DFT results

r2SCAN meta-GGA run on Be1 Ge2 Ti2 (P4/mbm, tetragonal) finished: ΔH_f = -0.35 eV/atom
r2SCAN meta-GGA run on H2 K1 Pt1 (P4/mmm, tetragonal) finished: ΔH_f = -0.33 eV/atom
HSE06 hybrid DFT run on Ag1 S2 Y1 (I4_1/amd, tetragonal) finished: ΔH_f = -1.51 eV/atom
r2SCAN meta-GGA run on Al1 Mg2 Ru1 (F-43m, cubic) finished: ΔH_f = -0.17 eV/atom
r²SCAN+rVV10 run on Cs2 Ni1 Sb2 (Cmcm, orthorhombic) finished: ΔH_f = -0.43 eV/atom
r²SCAN+rVV10 run on MgTe (F-43m) finished: ΔH_f = -1.03 eV/atom [expt.: MgTe (phase not stated): formation enthalpy = -209.3 kJ/mol (298.15 K)]
r2SCAN meta-GGA run on Mo2 O15 Te2 W1 (Cc, monoclinic), no spin finished: ΔH_f = -1.61 eV/atom
r²SCAN+rVV10 run on I4 Li2 Mg1 (I-42m, tetragonal) finished: ΔH_f = -1.27 eV/atom
r²SCAN+rVV10 run on NiAs-type rhodium monotelluride finished: ΔH_f = -0.35 eV/atom
HSE06 hybrid DFT run on Ag3 Ta1 Te4 (P-43m, cubic) finished: ΔH_f = -0.34 eV/atom
r2SCAN meta-GGA run on Br1 Ge1 I1 (Pnma, orthorhombic) finished: ΔH_f = -0.42 eV/atom
DFT (PBEsol) run on In2 Pd1 Pt1 (Fm-3m, cubic) finished: ΔH_f = -0.48 eV/atom
r2SCAN meta-GGA run on Cs1 F6 Lu1 Rb2 (P2_1/c, monoclinic) finished: ΔH_f = -3.55 eV/atom
HSE06 hybrid DFT run on Cu2 S1 Se3 Sn1 Zn1 (P1, triclinic) finished: ΔH_f = -0.54 eV/atom
HSE06+D3 run on Ag1 Hg1 N1 O3 (Imm2, orthorhombic) finished: ΔH_f = -0.06 eV/atom
r2SCAN meta-GGA run on Mg1 Na6 O4 (P6_3mc, hexagonal) finished: ΔH_f = -1.64 eV/atom
r2SCAN meta-GGA run on Be1 Cu1 P1 (P4/nmm, tetragonal) finished: ΔH_f = -0.06 eV/atom
r2SCAN meta-GGA run on In1 Li2 S4 Sb1 (P2/c, monoclinic) finished: ΔH_f = -0.89 eV/atom
r2SCAN meta-GGA run on TcSiP (C2/m) finished: ΔH_f = -0.56 eV/atom
r2SCAN meta-GGA run on lanthanum magnesium titanate (P2_1/m, monoclinic) finished: ΔH_f = -3.55 eV/atom
r2SCAN meta-GGA run on Al2 Mg6 Pd1 (P-62m, hexagonal) finished: ΔH_f = -0.19 eV/atom
r2SCAN meta-GGA run on Ga1 Pa1 (Cmcm, orthorhombic) finished: ΔH_f = -0.22 eV/atom
r²SCAN+D4 run on As1 N1 O7 Te1 (C2, monoclinic) finished: ΔH_f = -0.80 eV/atom
rev-vdW-DF2 run on Na2CuP (Cmcm) finished: ΔH_f = -0.39 eV/atom